{"formula": "CdSnF6", "sg": "Fm-3m, No. 225", "xc": "PBEsol", "lowest optical-branch frequency at the BZ center (negative for an imaginary mode) [cm^-1]": -50.80, "mean clamped-ion dielectric constant": 2.113, "mean long-wavelength refractive index": 1.454, "birefringence (n_e − n_o)": 0.000}
{"formula": "TiRhNiAl", "sg": "F-43m, No. 216", "xc": "BEEF-vdW", "lowest optical-branch frequency at the BZ center (negative for an imaginary mode) [cm^-1]": 135.7}
{"formula": "Cu2ZnPbSe4", "sg": "I-42m, No. 121", "xc": "r²SCAN", "lowest optical-branch frequency at the BZ center (negative for an imaginary mode) [cm^-1]": 55.91}
{"formula": "MnHfCl6", "sg": "R-3, No. 148", "xc": "HSE06", "lowest optical-branch frequency at the BZ center (negative for an imaginary mode) [cm^-1]": 83.04}
{"formula": "orthorhombic Sb2Se3", "sg": "Pnma, No. 62", "case": "-1% [001] uniaxial strain", "xc": "rVV10", "lowest optical-branch frequency at the BZ center (negative for an imaginary mode) [cm^-1]": 11.21}
{"formula": "WTi2TaC4", "sg": "R3m, No. 160", "xc": "MACE-MPA-0 (machine-learned potential)", "lowest optical-branch frequency at the BZ center (negative for an imaginary mode) [cm^-1]": 63.22}
{"formula": "ordered HgGe0.5Si0.5As2", "sg": "I-4, No. 82", "xc": "r²SCAN", "lowest optical-branch frequency at the BZ center (negative for an imaginary mode) [cm^-1]": 25.88}
{"formula": "ordered Mg0.4Cd0.6S", "sg": "R-3m, No. 166", "xc": "PET-OMat-S (machine-learned potential)", "lowest optical-branch frequency at the BZ center (negative for an imaginary mode) [cm^-1]": 52.57}
{"formula": "Y2Zr2Ag", "sg": "I4/mmm, No. 139", "xc": "SevenNet-0 (machine-learned potential)", "remark": "doubtful: it relaxed to a cell whose proportions differ from the given one's by over 8%", "lowest optical-branch frequency at the BZ center (negative for an imaginary mode) [cm^-1]": 53.66}
{"formula": "Ca2ZrMnO6", "sg": "Fm-3m", "case": "on the lattice of Sr2ZrMnO6", "xc": "r²SCAN", "lowest optical-branch frequency at the BZ center (negative for an imaginary mode) [cm^-1]": -193.5}
{"formula": "CsGaAsH", "sg": "P3m1, No. 156", "xc": "PBEsol", "lowest optical-branch frequency at the BZ center (negative for an imaginary mode) [cm^-1]": 66.36}
{"formula": "Mg2NF", "sg": "I4_1/amd, No. 141", "case": "at 10 GPa", "xc": "PBEsol", "lowest optical-branch frequency at the BZ center (negative for an imaginary mode) [cm^-1]": 114.9, "direction-averaged lattice contribution to the thermal conductivity at 300 K [W/(m K)]": 19.20, "lattice thermal conductivity perpendicular to the c axis at 300 K [W/(m K)]": 22.11, "lattice contribution to the c-axis thermal conductivity at 300 K [W/(m K)]": 13.36, "lattice thermal conductivity (κ_xx + κ_yy + κ_zz)/3 at 300 K with one isotope per element [W/(m K)]": 19.74}
{"formula": "ordered Sn0.125Ge0.125Si0.75", "sg": "Pm, No. 6", "case": "[100]–[001] shear strain: +2.25%", "xc": "r²SCAN", "lowest optical-branch frequency at the BZ center (negative for an imaginary mode) [cm^-1]": 54.53}
{"formula": "Pt4Sn", "sg": "I4/m, No. 87", "xc": "HSE06", "lowest optical-branch frequency at the BZ center (negative for an imaginary mode) [cm^-1]": 85.50}
{"formula": "ordered Mg0.5Cd0.5S0.5Se0.5", "sg": "P3m1, No. 156", "case": "at 1 GPa", "xc": "r²SCAN", "lowest optical-branch frequency at the BZ center (negative for an imaginary mode) [cm^-1]": 26.89, "mean clamped-ion dielectric constant": 4.819, "mean long-wavelength refractive index": 2.195}
{"formula": "RuIn3", "sg": "P4_2/mnm, No. 136", "xc": "PBEsol", "lowest optical-branch frequency at the BZ center (negative for an imaginary mode) [cm^-1]": 47.72}
{"formula": "GeSi10C", "sg": "P3m1, No. 156", "xc": "GFN1-xTB (tight binding)", "lowest optical-branch frequency at the BZ center (negative for an imaginary mode) [cm^-1]": 19.32}
{"formula": "NaIrSSe", "sg": "R3m, No. 160", "xc": "PBEsol", "lowest optical-branch frequency at the BZ center (negative for an imaginary mode) [cm^-1]": -77.72}
{"formula": "InGaY4As6", "sg": "Cm", "xc": "MACE-MPA-0 (machine-learned potential)", "lowest optical-branch frequency at the BZ center (negative for an imaginary mode) [cm^-1]": 39.01}
{"formula": "NbMo", "sg": "Amm2, No. 38", "xc": "PBEsol", "lowest optical-branch frequency at the BZ center (negative for an imaginary mode) [cm^-1]": 171.9, "λ": 0.308, "mean free path of electrons at 300 K [nm]": 13.27}
{"formula": "InSnCu4", "sg": "F-43m, No. 216", "xc": "r²SCAN", "lowest optical-branch frequency at the BZ center (negative for an imaginary mode) [cm^-1]": 60.43}
{"formula": "Mo6B3C", "sg": "Amm2, No. 38", "xc": "SevenNet-0 (machine-learned potential)", "lowest optical-branch frequency at the BZ center (negative for an imaginary mode) [cm^-1]": -134.4}
{"formula": "MnPtNi4", "sg": "Cmmm", "case": "-0.75% uniaxial strain along [100]", "xc": "SevenNet-l3i5 (machine-learned potential)", "lowest optical-branch frequency at the BZ center (negative for an imaginary mode) [cm^-1]": 116.8}
{"formula": "SnGe6C", "sg": "P3m1", "case": "+0.75% uniaxial strain along [0001]", "xc": "PBEsol", "lowest optical-branch frequency at the BZ center (negative for an imaginary mode) [cm^-1]": 40.37}